First-principles data

hexagonal Ru5Ir (space group P-62m, No. 189) | HSE (remark: doubtful: it includes the strain energy of another functional's geometry) | formation energy -0.03 eV per atom
CuAuSn (space group I4/mmm) | r²SCAN | formation energy -0.06 eV per atom